Calculated properties

Q: What does PBEsol give for stannite Ag$_2$CoSnS$_4$?
A: The formation energy is -0.22 eV/atom.

Q: What does vdW-DF give for Cu$_3$PSe$_4$ (I$\bar{4}$2m, tetragonal)?
A: The bulk modulus is 51 GPa.

Q: What does SG4 give for CsLiZrF$_6$ (P312, trigonal) (biaxial ε$_∥$ = +3%, (0001) plane) (remark: doubtful)?
A: The hole mass (harmonic mean over directions) is 3.207 m_e.

Q: What does rSCAN give for Ca$_2$Ir$_3$Pb (R$\bar{3}$m, rhombohedral) (remark: doubtful: it includes the strain energy of another functional's geometry)?
A: The formation energy is -0.33 eV/atom.